* monoclinic gallium oxide, Pd substituting for Ga, charge 0, spin 1/2, on the Ga site with 6 O at a mean 2.00 Å, about C1 symmetry, nucleus: Ga with 6 O at 1.89 to 2.10 Å, 3.08 Å from the atom with the most spin: PBEsol on HSE06 geometries quadrupole coupling eQVzz/h of ⁶⁹Ga -9.28 MHz, net spin on the atom (in its Voronoi cell) 0.001 electrons
* wurtzite gallium nitride (space group No. 186), Zn substituting for Ga next to Fe substituting for Ga, charge 0, spin 2, about C1 symmetry, nucleus: Ga with 4 N at 1.94 to 1.98 Å, 3.2 Å from the atom with the most spin: PBEsol on HSE06 geometries quadrupole coupling eQVzz/h of ⁶⁹Ga 11.6 MHz, net spin on the atom (in its Voronoi cell) 0.013 electrons